Simulation summary

Co2Ta (space group I4/mmm)
functional: PET-OMat-S (machine-learned potential)
formation energy: -0.1 eV per atom